When the formation of NH* and adsorbed atomic carbon from CNH* on Ru/Si-terminated RuSi(110) (structure type CsCl) is calculated with harmonic transition-state theory on optB88-vdW//rev-vdW-DF2 (remark: the same calculation in rev-vdW-DF2 missed its lab check on barriers), the log₁₀ of the forward rate constant k_f (s⁻¹) at 200 °C is -9.1, the log₁₀ of the forward rate constant k_f (s⁻¹) at 300 °C is -5.6, the log₁₀ of the forward rate constant k_f (s⁻¹) at 400 °C is -3.1 and the log10 of the reverse rate constant in s⁻¹ at 300 °C, per site at unit coverages is -1.9.